Calculations on rhombohedral ordered Sc0.5In0.5N [R-3m, #166] with DFT (PBE) yield a Debye temperature from elastic wave velocities of 570.0 K.
Calculations on rhombohedral LiBiHfTiO6 [R3, #146] with DFT (PBEsol) yield a hole effective mass mh* harmonically averaged over directions of 2.170 m₀.